Compound	Theory	Remark	Result
fcc Au Σ17[001](530) symmetric tilt GB	r2SCAN	this method missed its lab check	grain boundary energy (γgb) 0.416 J/m^2; interface excess volume per area 0.31 Å
Σ61 (11 1 0)[001] symmetric tilt grain boundary in bcc Ta	RPBE	the same calculation in r2SCAN missed its lab check	GBE (grain boundary energy) 0.867 J/m^2
Σ9 (114)[1-10] symmetric tilt grain boundary in CsCl-type NiAl	r2SCAN	not checked against measurements	grain boundary energy (γgb) 1.108 J/m^2; interface excess volume per area 0.34 Å
the Σ9 (11 11 -1)/(-1-11)[1-10] asymmetric tilt grain boundary in fcc Cu	RPBE	the same calculation in r2SCAN missed its lab check	GBE (grain boundary energy) 0.709 J/m^2